Simulation summary

1. NiS3SnZr in P21/m: r2SCAN+rVV10 m*_h,b 0.47 m₀, effective mass of holes in the [101] direction 3.2 m₀
2. Ag2BaZn in R-3m: r2SCAN meta-GGA interband imaginary permittivity ε″ at 3 eV 4.0, interband imaginary permittivity ε″ at 5 eV 3.6
3. Ni2Pd3Pt2 in C2/m: r2SCAN meta-GGA average partial charge on nickel by Bader partitioning 0.46 e, average partial charge on palladium by Bader partitioning -0.04 e, average partial charge on platinum by Bader partitioning -0.40 e
4. MgSb2Se4 in Cmc21: r2SCAN+rVV10 shifted to the HSE06 gap calculated E_onset − E_g 0.13 eV, E_onset (direct absorption, α = 10/μm) 2.24 eV, coefficient of direct absorption for 589 nm light 5.1 per μm, photovoltaic efficiency limit of a 0.5 μm film from direct optical transitions 24.5 %
5. LaHf2CuP4 in Cmcm: r2SCAN meta-GGA abs(C_Q) for Hf 129 MHz, highest NQR transition frequency for Hf 26.7 MHz, Cu-site V_zz 1.79 ×10²¹ V/m², asymmetry parameter of the electric field gradient at Cu 0.99, abs(C_Q) for Cu 9.54 MHz, highest NQR transition frequency for Cu 5.50 MHz
6. Mo3SnV4 in P4/mmm: r2SCAN meta-GGA shortest V–Mo bond length 2.63 angstrom, shortest V–Sn bond length 2.75 angstrom
7. BaF6MgRb2 in P21/c: HSE06 hybrid DFT calculated band-gap energy 8.4 eV
8. PbUZrO6 in P-31c: r2SCAN meta-GGA electron effective mass in the ab plane 44 m₀